With r2SCAN molecular dynamics, we obtain for a knocked-on oxygen atom in HfO2 (monoclinic baddeleyite structure, axes a < b < c, β = 99°, bonded to 4 Hf, 192-atom cell at 0 K, kicked along [-1 0.34 0.28], 20° from pointing at a bonded neighbour, on a line that passes 0.7 Å from the Hf atom 2.0 Å ahead, one trajectory after a recoil of 29.7 eV) a final N_vac(Hf) of 0.00, a final N_vac(O) of 1, a number of surviving interstitials, off-site atoms and antisites of 2, a number of atoms relocated to another lattice site of their own species of 1 and a final distance of the primary recoil atom from its original lattice site of 3.2 angstrom.